Computed values

otherwise H-passivated Si(110) surface, reaction SiH2Cl2(g) → SiH2Cl* + Cl* (dissociative adsorption) at two top atoms that face each other across a trough (bare Si and bare Si), slab model with a 1.25 nm² lateral cell; r2SCAN+rVV10; Si–Si distance for the bond formed in the reaction, in the product: 2.37 Å; Cl-Si bond length of the newly formed bond in the product: 2.10 Å